Simulation summary

| Formula | Symmetry | System | Method | Result |
|---|---|---|---|---|
| TaSiC2 | P3m1 | at 6 GPa | DFT (PBEsol) | lattice constant a 3.183 Å; lattice constant c 16.19 Å; density 8.173 g/cm³; mean distance to the nearest neighbour 1.940 Å; shortest distance from Si to its first shell of neighbours 1.859 Å; longest distance from Si to its first shell of neighbours 1.947 Å |
| Hf3TaTi2N6 | C2/m | - | DFT (r2SCAN) | lattice constant a 9.872 Å; lattice constant b 4.423 Å; lattice constant c 6.245 Å; density 11.51 g/cm³; mean distance to the nearest neighbour 2.188 Å; β of the conventional cell 108.4 ° |